amorphous B48N44H8 at 2.924 g/cm³ | r2SCAN+rVV10 (remark: a learned potential made the glass) | Young's modulus of elasticity: 461 GPa | average CN: 3.69 | average bond length: 1.544 Å | ΔE_f: -0.791 eV/atom | p: 9.3 GPa
a-H0.37Si0.3N0.23O0.1 (2.432 g/cc) | r2SCAN+rVV10 (remark: a learned potential made the glass) | Young's modulus of elasticity: 106 GPa | average bond length: 1.710 Å | ΔE_f: -0.863 eV/atom | p: 6.8 GPa
a-C-N-Si (30 at.% N and 24 at.% Si, balance C, 2.791 g/cc) | r2SCAN+rVV10 (remark: a learned potential made the glass) | Young's modulus of elasticity: 275 GPa | average CN: 3.31 | average bond length: 1.629 Å | ΔE_f: -0.195 eV/atom | p: 2.1 GPa
a-C0.58Si0.33O0.09 (2.383 g/cc) | r2SCAN+rVV10 (remark: a learned potential made the glass) | Young's modulus of elasticity: 165 GPa | average CN: 3.33 | average bond length: 1.765 Å | ΔE_f: 0.0184 eV/atom | p: -0.47 GPa
amorphous C46N31Si23 at 2.755 g/cm³ | r2SCAN+rVV10 (remark: a learned potential made the glass) | Young's modulus of elasticity: 265 GPa | average CN: 3.28 | average bond length: 1.628 Å | ΔE_f: -0.153 eV/atom | p: -0.69 GPa
amorphous C72N16Si12 at 2.751 g/cm³ | r2SCAN+rVV10 (remark: a learned potential made the glass) | Young's modulus of elasticity: 330 GPa | average CN: 3.27 | average bond length: 1.544 Å | ΔE_f: 0.249 eV/atom | p: 5.5 GPa
a-N-Si (49 at.% Si, balance N, 2.551 g/cc) | r2SCAN+rVV10 (remark: a learned potential made the glass) | Young's modulus of elasticity: 187 GPa | average CN: 3.45 | average bond length: 1.832 Å | ΔE_f: -0.839 eV/atom | p: -6.5 GPa
a-C-B-N-Si (30 at.% B, 27 at.% N and 8 at.% Si, balance C, 2.542 g/cc) | r2SCAN+rVV10 (remark: a learned potential made the glass) | Young's modulus of elasticity: 255 GPa | average CN: 3.26 | average bond length: 1.554 Å | ΔE_f: -0.228 eV/atom | p: 1.9 GPa